AsSbCl3I3 in P3, isolated sheet, 2 layers thick by r2SCAN+D3(BJ) => energy of cleavage 0.15 J m⁻²
rhombohedral InSe, isolated sheet, 3 layers thick by PET-OMat-S+D3(BJ) (machine-learned potential) => energy of cleavage 0.33 J m⁻²